Calculated properties

Hf3Zr4TiN8 in P3m1 by optB86b-vdW → D(E) averaged from about 0.4 eV below to about 0.4 eV above E_F 0.283 states/eV per atom
Hf2TiVO8 in Imm2 by TPSS → D(E) averaged from about 0.4 eV below to about 0.4 eV above E_F 0.212 states/eV per atom, degree of spin polarisation around E_F 92.30 %, largest atomic spin magnetic moment 0.937 Bohr magnetons
beta′-Mg₉Si₅, substitutional Sb impurity at the Mg site (11-fold site), 1 in every 18 substituted by r2SCAN+SOC → D(E) averaged from about 0.4 eV below to about 0.4 eV above E_F 0.131 states/eV per atom
orthorhombic PtRhGe₂ in Pmn2₁, substitutional Co impurity at the Rh site, 1 in every 8 substituted by r²SCAN → D(E) averaged from about 0.4 eV below to about 0.4 eV above E_F 0.223 states/eV per atom
trigonal SnHfS₂Te₂ in P3m1, neutral Te-on-S antisite defect (site 1 of 4), 36 atoms per supercell by rev-vdW-DF2 → D(E) averaged from about 0.4 eV below to about 0.4 eV above E_F 0.348 states/eV per atom
tetragonal In₁₂ScSr₃ in P4/mmm, neutral missing Sr atom (site 2 of 2), 32 atoms per supercell by HISS → D(E) averaged from about 0.4 eV below to about 0.4 eV above E_F 0.432 states/eV per atom
monoclinic Al₇Cu₂Hf₃ in C2/m by r²SCAN → D(E) averaged from about 0.4 eV below to about 0.4 eV above E_F 0.331 states/eV per atom
monoclinic Ag₂Ca₄Sr in P2₁/m, neutral missing Sr atom, 28 atoms per supercell by r²SCAN → D(E) averaged from about 0.4 eV below to about 0.4 eV above E_F 0.803 states/eV per atom